Computed values

amorphous oxide with a metal composition of In:Ga:Zn = 2:1:3, O atom (neighbours Zn at 1.96 Å (which has 4 O), In at 2.17 Å (6 O), In at 2.20 Å (6 O), In at 2.22 Å (6 O)), quenched sample no. 1, free of defects, convolved with a 1 eV broadening function, energies calibrated on the observed peak of ZnO by LAK with a full core hole on r2SCAN geometries (remark: such values missed their lab check; a learned potential made the glass) → O K-edge absorption threshold (taken at a cross-section of 0.25 Mb) 531.94 eV, E_centroid (O K-edge XAS, 528–548 eV) 538.28 eV, O K-edge XANES peak energy (peak 1 of 3) 533.8 eV, energy of the 2nd of 3 peaks in the O K-edge XANES 539.2 eV, hν at O K-edge XAS peak 3 of 3 546.0 eV
amorphous gallium-zinc oxide (1:5 Ga:Zn), O atom (neighbours Zn at 1.95 Å (which has 4 O), Zn at 1.95 Å (4 O), Zn at 1.96 Å (4 O), Zn at 2.05 Å (4 O)), quenched sample no. 4, free of defects, convolved with a 1 eV broadening function, energies calibrated on the observed peak of ZnO by r2SCAN with half a core hole (remark: such values missed their lab check; a learned potential made the glass) → O K-edge absorption threshold (taken at a cross-section of 0.25 Mb) 532.30 eV, E_centroid (O K-edge XAS, 528–548 eV) 538.81 eV, O K-edge XANES peak energy (peak 1 of 2) 536.3 eV, energy of the 2nd of 2 peaks in the O K-edge XANES 538.3 eV
a-Ga₂O₃, O atom (neighbours Ga at 1.84 Å (which has 5 O), Ga at 1.93 Å (5 O), Ga at 1.94 Å (5 O)), quenched sample no. 5, free of defects, convolved with a 1 eV broadening function, energies calibrated on the observed peak of ZnO by r2SCAN with a full core hole (remark: such values missed their lab check; a learned potential made the glass) → O K-edge absorption threshold (taken at a cross-section of 0.25 Mb) 532.32 eV, E_centroid (O K-edge XAS, 528–548 eV) 539.37 eV, O K-edge XANES peak energy (peak 1 of 4) 534.0 eV, energy of the 2nd of 4 peaks in the O K-edge XANES 536.7 eV, hν at O K-edge XAS peak 3 of 4 539.7 eV, position of the 4th of 4 absorption peaks at the O K edge 542.5 eV
amorphous gallium-zinc oxide (1:1 Ga:Zn), O atom (of a hydroxyl; neighbours Zn at 2.04 Å (which has 4 O), Zn at 2.08 Å (4 O), Zn at 2.15 Å (4 O); H at 0.983 Å; 0.98 Å from the defect) at interstitial H (charge +1; as a hydroxyl; nearest metals Zn at 2.4 Å, Zn at 2.5 Å, Zn at 2.5 Å, Ga at 3.0 Å and Zn at 3.0 Å), smeared by 1 eV, energy axis anchored to the peak position measured for ZnO by r2SCAN with half a core hole (remark: such values missed their lab check; a learned potential made the glass) → O K-edge absorption threshold (taken at a cross-section of 0.25 Mb) 534.12 eV, E_centroid (O K-edge XAS, 528–548 eV) 539.84 eV, oxygen K-shell absorption peak energy Ep (only peak) 538.5 eV
amorphous indium-zinc oxide (1:5 In:Zn), O atom (of a hydroxyl; neighbours Zn at 1.94 Å (which has 4 O), Zn at 2.03 Å (4 O), Zn at 2.26 Å (4 O); H at 0.983 Å; 0.98 Å from the defect) at interstitial H (charge +1; as a hydroxyl; nearest metals Zn at 2.2 Å, Zn at 2.4 Å, Zn at 2.4 Å, Zn at 2.7 Å and In at 2.7 Å), smeared by 1 eV, energy axis anchored to the peak position measured for ZnO by r2SCAN with half a core hole (remark: such values missed their lab check; a learned potential made the glass; includes a lasting rearrangement of the glass) → O K-edge absorption threshold (taken at a cross-section of 0.25 Mb) 533.19 eV, E_centroid (O K-edge XAS, 528–548 eV) 540.10 eV, O K-edge XANES peak energy (peak 1 of 2) 539.5 eV, energy of the 2nd of 2 peaks in the O K-edge XANES 541.6 eV
amorphous In2O3, O atom (neighbours In at 2.05 Å (which has 5 O), In at 2.07 Å (5 O), In at 2.09 Å (6 O)), defect-free, quenched sample 6, 1 eV broadening, energy scale calibrated to ZnO's measured peak by LAK with a full core hole on r2SCAN geometries (remark: such values missed their lab check; a learned potential made the glass) → O K-edge absorption threshold (taken at a cross-section of 0.25 Mb) 531.41 eV, E_centroid (O K-edge XAS, 528–548 eV) 538.52 eV, O K-edge XANES peak energy (peak 1 of 3) 533.4 eV, energy of the 2nd of 3 peaks in the O K-edge XANES 539.8 eV, hν at O K-edge XAS peak 3 of 3 546.0 eV
amorphous indium-zinc oxide (1:2 In:Zn), O atom (neighbours Zn at 1.94 Å (which has 4 O), Zn at 2.03 Å (3 O), In at 2.11 Å (5 O), Zn at 2.22 Å (5 O); 3.25 Å from the defect) at an O vacancy (charge 0; the missing O was bonded to 3 In and 2 Zn; nearest metals Zn at 1.6 Å, In at 1.9 Å, In at 2.4 Å, Zn at 2.4 Å and In at 2.7 Å), smeared by 1 eV, energy axis anchored to the peak position measured for ZnO by r2SCAN with half a core hole (remark: such values missed their lab check; a learned potential made the glass; includes a lasting rearrangement of the glass) → O K-edge absorption threshold (taken at a cross-section of 0.25 Mb) 531.20 eV, E_centroid (O K-edge XAS, 528–548 eV) 538.64 eV, O K-edge XANES peak energy (peak 1 of 3) 534.6 eV, energy of the 2nd of 3 peaks in the O K-edge XANES 537.7 eV, hν at O K-edge XAS peak 3 of 3 542.6 eV
amorphous In-Ga-Zn oxide (In:Ga:Zn = 3:2:1), O atom (neighbours Ga at 1.88 Å (which has 4 O), Ga at 1.95 Å (3 O), Zn at 2.01 Å (5 O), In at 2.32 Å (5 O); 2.52 Å from the defect) at an O vacancy (charge 0; the missing O was bonded to 2 In, 1 Ga and 1 Zn; nearest metals Zn at 1.5 Å, Ga at 1.7 Å, In at 2.2 Å, In at 2.7 Å and In at 3.2 Å), 1 eV broadening, energy scale calibrated to ZnO's measured peak by r2SCAN with half a core hole (remark: such values missed their lab check; a learned potential made the glass) → O K-edge absorption threshold (taken at a cross-section of 0.25 Mb) 531.73 eV, E_centroid (O K-edge XAS, 528–548 eV) 538.89 eV, O K-edge XANES peak energy (peak 1 of 2) 536.0 eV, energy of the 2nd of 2 peaks in the O K-edge XANES 540.0 eV